DFT results

diamond cubic Si (space group Fd-3m), Ga on Si's site next to In on Si's site, charge 0
functional: r2SCAN
remark: such values missed their lab check; one k-point can split like atoms by about 0.3 eV; the frozen core may make Si's shifts 10 to 20% too large
initial-state Si 2p binding-energy shift from the perfect crystal (mean over 3 atoms 3.0 Å from the defect's centre): -0.16 eV
initial-state Si 2p binding-energy shift from the perfect crystal (mean over 3 atoms 3.2 Å from the defect's centre): -0.29 eV
initial-state Si 2p binding-energy shift from the perfect crystal (mean over 2 atoms 4.0 Å from the defect's centre): -0.04 eV
initial-state Si 2p binding-energy shift from the perfect crystal (one atom 4.8 Å from the defect's centre, the lower in value of 2 sorts there): 0.06 eV
initial-state Si 2p binding-energy shift from the perfect crystal (mean over 2 atoms 4.8 Å from the defect's centre, the higher in value of 2 sorts there): 0.12 eV
initial-state Si 2p binding-energy shift from the perfect crystal (mean over 2 atoms 4.9 Å from the defect's centre): 0.10 eV

single indium solute atom on a substitutional site 3.7 Å below the (110) surface of copper
functional: BEEF-vdW on rescaled rev-vdW-DF2 geometries
remark: the same calculation in rev-vdW-DF2 missed its lab check on pure metals
substitution energy (In taken from gaseous InH3 minus 3/2 H2, Cu returned to solid Cu): -1.63 eV

reaction Ti(C6H6)2* → Ti(C6H6)* + C6H6* on Si-terminated C54-TiSi2(111) precovered with 17.6 Si per nm², supercell area of 1.82 nm²
functional: harmonic transition-state theory on rev-vdW-DF2
remark: this method missed its lab check on clean surfaces' barriers; the surface itself rearranges; the layer rearranges into a lower form than its reference; an adsorbed state may be short-lived; the layer is metastable; DFT didn't follow the whole path
log10 of the backward rate constant in s⁻¹ (300 °C, per site at unit coverages): -5.3

Br⁺ elimination from TeBr3⁺ in vacuum to yield TeBr2
functional: ωB97M-V//ωB97X-D3(BJ)
remark: not checked against measurements
dissociation energy at 0 K: 5.10 eV

the reaction Al(N(CH3)2)(Cp)* → Al(Cp)* + N(CH3)2* on Al/Co-terminated CoAl(110)
functional: harmonic transition-state theory on rev-vdW-DF2
remark: this method missed its lab check on barriers
log10 of the forward rate constant in s⁻¹ (200 °C): 0.6
log10 of the forward rate constant in s⁻¹ (300 °C): 2.9
log10 of the forward rate constant in s⁻¹ (400 °C): 4.5
log10 of the backward rate constant in s⁻¹ (300 °C, per site at unit coverages): 5.7

gas-phase dissociative ionization e⁻ + Hf(SiMe3)Cl3 → HfCl3 + SiMe3⁺ + 2 e⁻
functional: B2GP-PLYP-D3(BJ)//ωB97X-D3(BJ)
remark: not checked against measurements
thermochemical threshold energy at 0 K: 8.96 eV

bilayer α-In2Se3 with AcBbA BcCaB stacking (tetrahedral sides facing each other), in-plane lattice strained +4% along both axes, site letters run upward, cations lowercase and anions uppercase
functional: HSE06-D3(BJ) on r²SCAN+rVV10 geometries
remark: not checked against measurements
electrostatic potential step (vacuum above minus below): 32.9 mV

Ru3Sn7 (space group Im-3m, cubic), relaxed using the r2SCAN functional
functional: LAK + Boltzmann transport with a constant mean free path
remark: the same calculation in r2SCAN missed its lab check
ordinary weak-field Hall coefficient at 295 K (negative if electron-like): 7.56 ×10⁻¹⁰ m³/C

reaction TaCp(NH)(CO)2* → TaCp(NH)(CO)* + CO* on N-terminated ε-TaN(10-11)
functional: optB88-vdW//rev-vdW-DF2
remark: this method puts whole depositions too far uphill
reaction energy (each species adsorbed separately): -0.12 eV

gas-phase reaction AsH2(NiPr2) → AsH2(NHiPr) + propene
functional: CCSD(T)//PBE0-D3(BJ)
remark: not checked against measurements
activation enthalpy at 298 K (one step): 263.5 kJ/mol

half-monolayer (2×1) phase of O in triply coordinated sites on Mo(110), B atom (bonded to 3 F, and to O of the surface) of intact adsorbed BF3, coverage 0.89 × 10¹⁴ cm⁻²
functional: RPBE ΔSCF on r²SCAN+rVV10 geometries
remark: not checked against measurements
core-level B 1s binding-energy shift (relative to B bonded to 3 F in gaseous BF3, after adding the adsorbate-free surface's work function): -4.10 eV

CH3C(O)CHC(CH2)O* -> CH2C(O)CHC(CH2)O* + H* on PtSi(011) with Si termination, in the b < a < c setting
functional: RPBE//rev-vdW-DF2
remark: the barrier may be too low, as DFT didn't follow the whole path
activation barrier from the adsorbed reactant: 0.80 eV